Ba2Sr3CaMg2Si4O16 (Pm) by DFT-r2SCAN => EFG V_zz (Ca) -2.05 ×10²¹ V/m², asymmetry parameter η of the Ca EFG tensor 0.22, absolute value of the nuclear quadrupole coupling constant of calcium 2.02 MHz, highest nuclear quadrupole resonance frequency of calcium 0.430 MHz
VNiIrGa (I-4m2) by DFT-r2SCAN => EFG V_zz (V) 2.49 ×10²¹ V/m², asymmetry parameter η of the V EFG tensor 0.00, absolute value of the nuclear quadrupole coupling constant of vanadium 3.13 MHz, highest nuclear quadrupole resonance frequency of vanadium 0.670 MHz, EFG V_zz (Ni) -1.84 ×10²¹ V/m², asymmetry parameter η of the Ni EFG tensor 0.00